First-principles data

HSE06 predicts that a substitutional Os dopant in cubic diamond (carbon) (charge -1, spin 1/2, about C3v symmetry, nucleus: C with 4 C at 1.49 to 1.56 Å, 2.7 Å from the atom with the most spin, mean of 3 alike) has a ¹³C hyperfine A-tensor eigenvalue closest to zero of 14.8 MHz, a ¹³C hyperfine principal value A2 (intermediate in magnitude) of 15.0 MHz, a largest-magnitude principal component of the carbon-13 HFC tensor of 18.6 MHz and a core polarisation term of the ¹³C isotropic HFCC of -0.18 MHz. HSE06 predicts that Si-site Pt in 3C-carborundum (3C polytype, charge 0, spin 1, about Cs symmetry, nucleus: C with 4 Si at 1.88 to 1.89 Å, 4.76 Å from the atom with the most spin, mean of 4 alike, the lower in isotropic coupling's size of 2 such) (remark: the ground state is unsure) has a ¹³C hyperfine A-tensor eigenvalue closest to zero of 3.45 MHz, a ¹³C hyperfine principal value A2 (intermediate in magnitude) of 3.47 MHz, a largest-magnitude principal component of the carbon-13 HFC tensor of 5.28 MHz and a core polarisation term of the ¹³C isotropic HFCC of -0.45 MHz.